| Compound | Symmetry | System | Method | Heat of formation [eV/atom] |
|---|---|---|---|---|
| cubic CoPt₃ | Pm3̄m | - | r2SCAN | -0.13 |
| rhombohedral InNaS₂ | R3̄m | without spin polarization | r²SCAN+rVV10 | -1.13 |